## orthorhombic As2 Ga3 In1 Sb2 (Fmm2, No. 42)
PET-MAD-S 1.6 (machine-learned potential) results
isotropic aggregate VP: 4.159 km s⁻¹
transverse wave speed cT in a polycrystalline solid: 2.389 km s⁻¹
Debye temperature (elastic): 262.8 K

## Zn2SiGeP3Sb (P1)
PBEsol results
isotropic aggregate VP: 5.580 km s⁻¹
transverse wave speed cT in a polycrystalline solid: 3.208 km s⁻¹
Debye temperature (elastic): 384.3 K